[r2SCAN ΔSCF on r2SCAN+rVV10 geometries] O(2×1)/W(110) with threefold-hollow adsorption at θ_O = 0.5, surface W atom (bonded to 2 O and 10 W, and to O of the adsorbate; 1.1 Å below the adsorbate-free surface's top heavy atom) beside reacted HCOOH (split into CH2O (on W) and O (on W)), coverage 0.88 per nm² (remark: its lab check passed, but had no case like this; other products may be lower): core-level W 4f7/2 binding energy (from the Fermi level, calibrated to one measured line) = 32.09 eV, core-level W 4f7/2 binding-energy shift (relative to the substrate's own line) = 0.70 eV, initial-state part of the W 4f7/2 shift (relative to the substrate's own line) = 0.78 eV, final-state (screening) part of the W 4f7/2 shift (relative to the substrate's own line) = -0.08 eV